CoCu3 in Pm-3m, spins parallel / WC / maximum local spin moment: 1.306 Bohr magnetons
GdSH in P4/nmm, no. 129 / BEEF-vdW / maximum local spin moment: 6.758 Bohr magnetons
Pb2MnZnO2SeS in P3m1, no. 156 / HSE06 hybrid DFT / maximum local spin moment: 4.475 Bohr magnetons
BaMnCO3F2 in P63/m, no. 176, spins alternating (0001) planes / mTASK / maximum local spin moment: 4.686 Bohr magnetons
C14H8Fe2N6O4S4 in P-1, at 8 GPa / LDA+U / maximum local spin moment: 2.991 Bohr magnetons
In2Ga2ZnCuO8 in Pm, no. 6, -1% uniaxial strain along [010] / HSE06 hybrid DFT / maximum local spin moment: 0.776 Bohr magnetons
Mg2Y2MnS6 in C2/m, no. 12, on the lattice of Mg2Sc2MnS6 / DFT (PBEsol) / maximum local spin moment: 4.192 Bohr magnetons
CuAs2O6 in P-1 / PBEsol+SOC / maximum local spin moment: 0.576 Bohr magnetons / maximum absolute m_orb over all atomic sites: 0.042 Bohr magnetons